Task: estimate the PBEsol on rescaled r2SCAN geometries result for a free-standing 1.71 nm diameter [100] nanowire of NiAl (Pm-3m) (56 atoms per repeat, as Al28Ni28) (remark: not checked against measurements).
Answer: E − E_bulk per atom at 0 K 0.392 eV atom⁻¹ and excess energy per unit nominal surface area at 0 K 2.29 J m⁻²

Task: estimate the transition-state theory on HSE06-D3(BJ)//r2SCAN+rVV10 result for bis(ethylcyclopentadienyl)ruthenium adsorbed on a full inhibitor layer of acetylacetone (enol) (bound by Hacac + OH* → C5H7O2* + H2O; 3.6 per nm²) on amorphous Al₂O₃ with 7.2 OH/nm² (A = 1.11 nm² per cell) (remark: not checked against measurements; crowded by its periodic images; one patch of a glass that a learned potential made; the slab has a lower form; with estimated vibrations).
Answer: molecular desorption activation energy from the local Arrhenius slope at 250 °C 0.65 eV, log10 of the rate coefficient for molecular desorption in s⁻¹ at 150 °C 10.5, log10 of the rate coefficient for molecular desorption in s⁻¹ at 250 °C 12.0 and log10 of the rate coefficient for molecular desorption in s⁻¹ at 350 °C 13.0

Task: estimate the r2SCAN on HSE06 geometries result for Tc on Ga's site in InGaZnO4 (P2/m) (Ga and Zn ordered in rows, charge +2, spin 1, about Cs symmetry, nucleus: O with 1 Tc at 1.78 Å and 2 Zn at 2.09 Å, 1.78 Å from the atom with the most spin) (remark: in a test radical the isotropic part was over 25% off the all-electron value).
Answer: ¹⁷O Fermi contact term -7.49 MHz and A_dip(¹⁷O) (A∥ = A_iso + 2A_dip) -11.4 MHz

Q: What does harmonic transition-state theory on r2SCAN+rVV10//rev-vdW-DF2 give for the cleavage of NH* to H* + N* on Rh(111) with a preadsorbed F adlayer of areal density 13.9 nm⁻² (in-plane cell area 1.01 nm²) (remark: the same calculation in rev-vdW-DF2 missed its lab check on clean surfaces' barriers; the slab's lower magnetic state isn't used)?
A: The log₁₀ of the forward rate constant k_f (s⁻¹) at 200 °C is -6.7, the log₁₀ of the forward rate constant k_f (s⁻¹) at 300 °C is -3.2 and the log₁₀ of the forward rate constant k_f (s⁻¹) at 400 °C is -0.7.